Cu₂GaLa (Pmma, orthorhombic), spin-restricted by r²SCAN+rVV10 => formation energy from the elements -0.37 eV per atom
CoF₂·2H₂O (C2/m, monoclinic) by r²SCAN+rVV10 => formation energy from the elements -1.47 eV per atom
ordered Hg₀.₂₅Cd₀.₇₅Bi (P2₁, monoclinic) by r2SCAN meta-GGA => formation energy from the elements 0.04 eV per atom
CsO₈ScSe₂ (P3̄, trigonal) by HSE06 hybrid DFT => formation energy from the elements -1.59 eV per atom